DFT results

## Au6Zn8Ge (R-3, No. 148)
r²SCAN results
L*: 86
CIE a*: 2
CIELAB b*: 1
chroma (C*ab): 2